{"formula": "Cu3VO4", "sg": "Cm", "xc": "r²SCAN", "density [g/cm³]": 5.66, "energy above competing phases [meV/atom]": 33, "cohesive energy [eV/atom]": 4.82}
{"formula": "glaserite-type K3LuV2O8", "xc": "r²SCAN", "density [g/cm³]": 3.89, "energy above competing phases [meV/atom]": -37, "cohesive energy [eV/atom]": 5.58}
{"formula": "SrAlO(BO3)", "sg": "Pccn", "xc": "GGA-PBEsol", "density [g/cm³]": 3.29}
{"formula": "Na2CaO", "sg": "P4/nmm", "xc": "r²SCAN", "density [g/cm³]": 1.76, "cohesive energy [eV/atom]": 3.30, "states at Fermi level [per eV per atom]": 0.225}
{"formula": "NaAlSnS4", "sg": "I-4", "xc": "r²SCAN+rVV10", "density [g/cm³]": 2.80, "energy above competing phases [meV/atom]": 40, "cohesive energy [eV/atom]": 3.94}
{"formula": "SrPbSb2", "sg": "P4/mmm", "xc": "GGA-PBEsol", "density [g/cm³]": 7.72, "states at Fermi level [per eV per atom]": 0.56}
{"formula": "Li2InSb", "sg": "Fm-3m", "xc": "r²SCAN", "density [g/cm³]": 4.95, "energy above competing phases [meV/atom]": 95, "cohesive energy [eV/atom]": 2.47, "states at Fermi level [per eV per atom]": 0.02}
{"formula": "Lu2PbC", "sg": "P63/mmc", "xc": "r²SCAN+rVV10", "density [g/cm³]": 11.40, "energy above competing phases [meV/atom]": -77, "cohesive energy [eV/atom]": 5.71, "states at Fermi level [per eV per atom]": 0.39}
{"formula": "Cs2CuHCl6", "sg": "C2/m", "xc": "r²SCAN+rVV10", "density [g/cm³]": 3.36, "energy above competing phases [meV/atom]": 39, "cohesive energy [eV/atom]": 2.94}
{"formula": "Ca3YS4", "sg": "I4/mmm", "xc": "GGA-PBEsol", "density [g/cm³]": 3.25, "states at Fermi level [per eV per atom]": 0.22}
{"formula": "NaAu2Bi", "sg": "P6/mmm", "xc": "r²SCAN+rVV10", "density [g/cm³]": 7.86, "energy above competing phases [meV/atom]": 354, "cohesive energy [eV/atom]": 2.72, "states at Fermi level [per eV per atom]": 0.24}
{"formula": "BaSi2B2O8", "sg": "Pnma", "xc": "r²SCAN", "density [g/cm³]": 3.75, "energy above competing phases [meV/atom]": -14, "cohesive energy [eV/atom]": 6.57}
{"formula": "YAlSe3", "sg": "C2/m", "xc": "rev-vdW-DF2", "density [g/cm³]": 4.37, "energy above competing phases [meV/atom]": 65}
{"formula": "orthorhombic MgB12C2", "xc": "r²SCAN", "density [g/cm³]": 2.72, "energy above competing phases [meV/atom]": -37, "cohesive energy [eV/atom]": 6.28}
{"formula": "RbCaI3", "sg": "Cmcm", "xc": "r²SCAN", "density [g/cm³]": 3.96, "energy above competing phases [meV/atom]": -8, "cohesive energy [eV/atom]": 3.14}
{"formula": "CaCu2Al3", "sg": "P6/mmm", "xc": "r²SCAN", "density [g/cm³]": 4.06, "energy above competing phases [meV/atom]": -9, "cohesive energy [eV/atom]": 3.80, "states at Fermi level [per eV per atom]": 0.25}